DFT results

(211) cubic Ga6Rh6Sr5 surface (space group Im-3m); r2SCAN meta-GGA; electron work function 2.74 eV
PtRhO4 (space group P2/m), (20-1) surface; r2SCAN meta-GGA; electron work function 6.28 eV